compound  symmetry  case  experiment  method  remark  result
ZrTiS4  P21/m  (010) surface, 3.7 Å film  -  PBE  -  ionization potential 6.34 eV
Hf3C2N  Immm  neutral vacancy on the nitrogen sublattice (V(N)), 30-atom supercell  -  PBEsol  -  average outward relaxation of the first-neighbor shell around the defect 0.069 Å; maximum atomic displacement in the host lattice 0.097 Å
Au4PbSiP4  Amm2  -  -  r2SCAN  -  N(E) within ~0.4 eV of E_F 0.297 states/eV per atom
WSSe  -  neutral sulfur-on-tungsten antisite (S(W)) in a sheet, 36-atom supercell  -  r2SCAN  doubtful  ionization potential 4.90 eV
ordered Cd0.25Mg0.75Te  Pm  -  -  rev-vdW-DF2  doubtful: it includes the strain energy of another functional's geometry  formation energy from the elements -0.75 eV per atom
Mn2Pt3Ni3  P4mm  neutral nickel-on-platinum antisite (Ni(Pt)) (next to 4 Mn, 4 Ni and 4 Pt), 32-atom supercell  -  PBEsol  -  N(E) within ~0.4 eV of E_F 0.929 states/eV per atom; spin polarization near the Fermi level 11.35 %; total spin magnetic moment of the cell 37.37 Bohr magnetons; maximum site-projected spin moment 3.391 Bohr magnetons
NaN3  C2/m  (100) surface, 8.9 Å film  -  HSE06@PBE  -  ionization potential 6.30 eV
Zn2GeP2Cl2  C2  -  -  PBE+D3(BJ)  -  formation energy from the elements -0.29 eV per atom
GeSiO4  Cmmm  (010) surface, 15.3 Å film  -  PBEsol  -  specific surface energy 1.19 J/m²
Co3Pd2  -  (001) film, about 8 Å thick ({210} on the underlying cubic axes)  -  PBEsol  -  calculated electronic band gap 0.00 eV
Ta4NbC5  R-3m  Hf substituting for Ta (site 2 of 2), 8.33% Hf  -  PBEsol  -  N(E) within ~0.4 eV of E_F 0.307 states/eV per atom
MoAu5  P-3m1  -  -  EAM (force field)  doubtful: the cell and its end members may not have kept one structure  mixing enthalpy (reference states: Mo and Au, both in space group Im-3m) 97.69 meV atom⁻¹
fluorite CdF2  Fm-3m  (110) surface, 9.4 Å film  -  PBE  -  specific surface energy 0.69 J/m²
ordered MoTe0.5S1.5  Cm  -  -  PET-OMat-S+D3(BJ) (machine-learned potential)  without LO-TO splitting  maximum zone-center phonon frequency (no LO-TO splitting) 443 cm^-1
TiO2(B)  C2/m  (100) surface, 17.5 Å film  -  PBEsol  -  average distance from each atom to its closest neighbor 1.849 Å; extent of the slab's atomic coordinates along the surface normal 17.28 Å; separation of the closest pair of atoms 1.729 Å
CaGe2Sn3O6  Cm  -  -  PBEsol  -  density 5.368 g/cm^3; average distance from each atom to its closest neighbor 2.090 Å; cell length a 10.65 Å; lattice parameter b 5.304 Å; lattice constant c 7.148 Å; interaxial angle β in the conventional cell 102.5 deg
Cu2FeSSe2  P3m1  neutral Fe-on-Cu antisite (next to 4 S), 36-atom cell, from the pure elements  -  PBEsol  -  formation energy E_f -0.27 eV
3R-WS2  R3m  -  optical gap = 2.07 eV (3R)  SCAN  -  calculated largest energy gap near the Fermi level 1.038 eV; calculated HOMO-LUMO energy gap ΔE_HL 1.038 eV
BN  Fmm2  sheet, 5 layers  -  r2SCAN  -  ionization potential 6.09 eV
ordered In0.5Ga0.5Se  Cm  2D slab, N = 3 layers  -  LDA  -  ionization potential 5.40 eV
NbRuB  P-62m  sulfur substitutional on boron (S(B)) (9-fold site), 11.1% S substitution  -  LDA  -  N(E) within ~0.4 eV of E_F 0.488 states/eV per atom
LiPt  P-6m2  (11-20)-oriented surface, d_slab = 5.5 Å  -  MACE-MPA-0 (machine-learned potential)  -  specific surface energy 1.49 J/m²
Li3NbS4  P-43m  silver substitutional on lithium (Ag(Li)), 1 out of 12  -  optB88-vdW  -  calculated largest energy gap near the Fermi level 2.386 eV; calculated HOMO-LUMO energy gap ΔE_HL 2.386 eV
ordered W0.5Mo0.5Te2  Pmma  2D slab, N = 3 layers  -  LDA  doubtful  m_e* 0.59 m_e
beta-Si3N4  P63/m  O substituting for N (site 2 of 2), 3.12% O  -  PBE+D3(BJ)  doubtful  total spin magnetic moment of the cell 0.000 Bohr magnetons; maximum site-projected spin moment 0.000 Bohr magnetons
cubic potassium hexafluorosilicate  Fm-3m  (110)-oriented surface, d_slab = 8.8 Å  -  PBE  -  ionization potential 8.26 eV
Li2Na5AgO4  C2/m  -  -  PBE  -  average volume per atom 14.8 Å³ per atom
BaSr  -  (010) film, about 13 Å thick ({110} on the underlying cubic axes), with Ca for the outermost Ba  -  PBEsol  -  work function Φ 2.58 eV
PtNiTe2  P-3m1  (10-10)-oriented surface, d_slab = 7.2 Å  -  optB88-vdW  -  N(E) within ~0.2 eV of E_F 0.607 states/eV per atom
ordered InAs0.6Sb0.4  I-4m2  (100)-oriented surface, d_slab = 6.7 Å  -  LDA  -  electron affinity χ 4.58 eV
Hf2TiN3  Immm  -  -  r2SCAN  doubtful: it includes the strain energy of another functional's geometry  formation energy from the elements -1.97 eV per atom
hexagonal close-packed titanium  -  (0001)-oriented surface, d_slab = 11.6 Å  Ti (P63/mmc): mean surface energy = 1.7 J/m²  MEAM (force field)  -  specific surface energy 2.14 J/m²